First-principles data

r²SCAN+rVV10 run on As2Se3 (amorphous), one H2 molecule (remark: not checked against measurements; a learned potential made the glass) finished: solution energy at the lowest site (from the free gas, negative if bound, median over 5 cells) = -0.07 eV, solution energy at the lowest site with zero-point energy (from the free gas, negative if bound, median over 5 cells) = -0.01 eV
PBE0-D3(BJ) on r²SCAN+rVV10 geometries run on amorphous GeO2, one N2 molecule (remark: not checked against measurements; a learned potential made the glass) finished: solution energy at the lowest site (from the free gas, negative if bound, median over 5 cells) = -0.26 eV
r²SCAN+rVV10 run on Nb2O5 (amorphous), one N2 molecule (remark: not checked against measurements; a learned potential made the glass; in some cells the energy may include a settling of the glass) finished: solution energy at the lowest site (from the free gas, negative if bound, median over 5 cells) = -0.24 eV, solution energy at the lowest site with zero-point energy (from the free gas, negative if bound, median over 5 cells) = -0.20 eV
PBE0-D3(BJ) on r²SCAN+rVV10 geometries run on amorphous HfAl2O5, one Kr atom (remark: not checked against measurements; a learned potential made the glass; in some cells counted from a lower form of the glass) finished: solution energy at the lowest site (from the free gas, negative if bound, median over 5 cells) = 1.65 eV